Calculated properties

Within the RPA on a second structure type (on r²SCAN's orbitals), chalcopyrite zinc silicon phosphide in I4̄2d, tetragonal is found to have a relative energy of the α-NaFeO2-type form by the RPA of 428 meV per atom and an absolute RPA energy difference from the α-NaFeO2-type form of 428 meV per atom. Within the RPA on a second structure type (on r²SCAN's orbitals), Zn₂OS in I4̄2d, tetragonal is found to have a relative energy of the α-NaFeO2-type form by the RPA of 282 meV per atom and an absolute RPA energy difference from the α-NaFeO2-type form of 282 meV per atom. Within the RPA on a second structure type (on r²SCAN's orbitals), cadmium silicon phosphide chalcopyrite is found to have a relative energy of the α-NaFeO2-type form by the RPA of 316 meV per atom and an absolute RPA energy difference from the α-NaFeO2-type form of 316 meV per atom. chalcopyrite magnesium silicon phosphide was studied in the RPA on a second structure type (on r²SCAN's orbitals), where its relative energy of the α-NaFeO2-type form by the RPA equals 292 meV per atom and its absolute RPA energy difference from the α-NaFeO2-type form equals 292 meV per atom. Within the RPA on a second structure type (on r²SCAN's orbitals), chalcopyrite magnesium germanium phosphide is found to have a relative energy of the α-NaFeO2-type form by the RPA of 311 meV per atom and an absolute RPA energy difference from the α-NaFeO2-type form of 311 meV per atom.